{"formula": "diamond cubic Si", "case": "Au substitutional adjacent to a C substitutional, charge -1, spin 1, about C3v symmetry, nucleus: Au with 1 C at 2.26 Å and 3 Si at 2.46 to 2.47 Å, part of the defect and with the most spin", "xc": "DD-PBE0 on HSE06 geometries", "net spin within the atom's Voronoi cell [electrons]": 0.358}